trigonal Hf<sub>2</sub>SSe<sub>2</sub>Te (space group P3m1, #156), +1.5% strain along the [11-20] axis, no transverse cell relaxation by r2SCAN+rVV10 -> mean density of states in a window of roughly ±0.2 eV centred on E<sub>F</sub> 0.160 states/eV per atom
cubic V<sub>7</sub>Pt (space group Im-3m, #229) by PBEsol -> mean density of states in a window of roughly ±0.2 eV centred on E<sub>F</sub> 0.918 states/eV per atom, shear modulus (VRH average) 72.32 GPa, Hill Young's modulus E<sub>H</sub> 195.7 GPa, single-crystal elastic constant C11 364.9 GPa, single-crystal elastic constant C12 149.6 GPa, single-crystal elastic constant C44 55.13 GPa
rhombohedral Sn<sub>2</sub>Ge<sub>3</sub> (space group R3m, #160) by LDA -> mean density of states in a window of roughly ±0.2 eV centred on E<sub>F</sub> 0.054 states/eV per atom
orthorhombic Nb<sub>3</sub>B<sub>4</sub> (space group Immm, #71), [010], [001] shear strain component = +1.5% by LDA -> mean density of states in a window of roughly ±0.2 eV centred on E<sub>F</sub> 0.304 states/eV per atom
Zr2CO (space group R-3m), at 4 GPa by MS0 -> mean density of states in a window of roughly ±0.2 eV centred on E<sub>F</sub> 0.270 states/eV per atom, average band velocity magnitude at E<sub>F</sub> 6.842 10⁵ m/s
T′-La<sub>2</sub>PdO<sub>4</sub> (space group I4/mmm, #139) by PBEsol+SOC -> mean density of states in a window of roughly ±0.2 eV centred on E<sub>F</sub> 0.459 states/eV per atom
trigonal VSn<sub>2</sub>S<sub>5</sub>Se (space group P3m1, #156), using the ZrSn<sub>2</sub>S<sub>5</sub>Se cell parameters by LDA -> mean density of states in a window of roughly ±0.2 eV centred on E<sub>F</sub> 0.444 states/eV per atom, spin polarisation near the Fermi level 85.60 %, highest spin magnetic moment among all atomic sites 1.223 μB
orthorhombic LaAgInGa<sub>2</sub> (space group Imm2, #44) by BLYP -> mean density of states in a window of roughly ±0.2 eV centred on E<sub>F</sub> 0.427 states/eV per atom
MgScPdCu (space group F-43m) by r²SCAN -> mean density of states in a window of roughly ±0.2 eV centred on E<sub>F</sub> 0.603 states/eV per atom, average band velocity magnitude at E<sub>F</sub> 6.061 10⁵ m/s, Drude plasma energy ħω_p averaged over directions 6.338 eV, directionally averaged resistivity–mean free path product 8.529 10⁻¹⁶ Ω m²
kagome iron germanide, [1-100] axis strained uniaxially by -2.4% by PBEsol -> mean density of states in a window of roughly ±0.2 eV centred on E<sub>F</sub> 0.777 states/eV per atom, spin polarisation near the Fermi level -58.64 %, highest spin magnetic moment among all atomic sites 1.510 μB, strain energy per atom 5.712 meV atom⁻¹, σ (uniaxial, tension positive) -5.433 GPa; vs measured: unstrained FeGe (hexagonal, P6/mmm): ordered moment = 1.67 μB (for Fe, 4.2 K)
cubic TiGe (space group P2<sub>1</sub>3, #198) by r²SCAN -> mean density of states in a window of roughly ±0.2 eV centred on E<sub>F</sub> 0.888 states/eV per atom
MoAuAl (space group I4mm), on the lattice of NbAuAl by r²SCAN -> mean density of states in a window of roughly ±0.2 eV centred on E<sub>F</sub> 0.835 states/eV per atom, average band velocity magnitude at E<sub>F</sub> 3.089 10⁵ m/s, Drude plasma energy ħω_p averaged over directions 3.967 eV, Drude ħω_p (ab-plane component) 4.383 eV, c-axis Drude plasma frequency 2.966 eV, directionally averaged resistivity–mean free path product 13.25 10⁻¹⁶ Ω m²